Computed values

LDA+SOC predicts that Cr3Rh (Pm-3m) has an electronic DOS in a window of about ±0.2 eV centered on the Fermi energy of 1.437 states/eV per atom.
HSE06 predicts that NiPt5Fe2 (I4/mmm) (-3.6% biaxial strain in the (001) plane) has an electronic DOS in a window of about ±0.2 eV centered on the Fermi energy of 0.364 states/eV per atom, a spin polarisation near the Fermi level of -31.32 %, a maximum site-projected spin moment of 3.788 Bohr magnetons, an E<sub>strain</sub> of 42.70 meV atom⁻¹ and an avg. in-plane stress (+ = tension) of -13.64 GPa.
PBEsol predicts that Mo<sub>4</sub>W<sub>2</sub>TaNb (P4/mmm) has an electronic DOS in a window of about ±0.2 eV centered on the Fermi energy of 0.454 states/eV per atom, a G<sub>VRH</sub> of 119.5 GPa, a Young's modulus E in the Hill approximation of 312.5 GPa, an elastic constant C<sub>11</sub> of 426.4 GPa, an elastic constant C<sub>12</sub> of 223.6 GPa and an elastic constant C<sub>13</sub> of 164.8 GPa.
LDA (VWN) gives NiB (Cmcm) (+3% shear strain between [010] and [100]) an electronic DOS in a window of about ±0.2 eV centered on the Fermi energy of 0.290 states/eV per atom and an average Fermi velocity of 4.448 10⁵ m/s.
optPBE-vdW gives ZnCu<sub>3</sub> (P6<sub>3</sub>/mmc) an electronic DOS in a window of about ±0.2 eV centered on the Fermi energy of 0.267 states/eV per atom.
r2SCAN gives Sn<sub>2</sub>Si<sub>2</sub>CGe<sub>3</sub> (Amm2) (-1.5% uniaxial strain along [001]) (remark: doubtful: the k-mesh, or the interpolation on it, may be too coarse) an electronic DOS in a window of about ±0.2 eV centered on the Fermi energy of 0.117 states/eV per atom.
PBEsol gives ordered Fe<sub>3</sub>Sn<sub>0.5</sub>Ge<sub>0.5</sub> (P4/mmm) an electronic DOS in a window of about ±0.2 eV centered on the Fermi energy of 0.826 states/eV per atom, a spin polarisation near the Fermi level of -65.17 %, a G<sub>VRH</sub> of 65.89 GPa, a Young's modulus E in the Hill approximation of 177.4 GPa, an elastic constant C<sub>11</sub> of 242.5 GPa and an elastic constant C<sub>12</sub> of 160.7 GPa.
PBEsol gives Cu<sub>3</sub>AsSe<sub>3</sub>S (R3m) (at 4 GPa) an electronic DOS in a window of about ±0.2 eV centered on the Fermi energy of 0.345 states/eV per atom.